Simulation summary

Within r²SCAN, the recoil ejection of Si(CH3) from the surface of Si(111), with one CH3 on each top Si atom (kick along the outward normal to the group Si(CH3) as a whole, which has 3 Si-Si bonds to the surface and whose Si lies 2.30 Å below the highest atom, 1.15 nm² cell at 0 K) is found to have a mean length of its Si-Si bonds to the surface (before the kick) of 2.36 Å, a Si-C bond length within the group (before the kick) of 1.90 Å, a mean C-H bond length within the group (before the kick) of 1.09 Å and a net charge of the group from Bader analysis before the impulse of -0.07 e.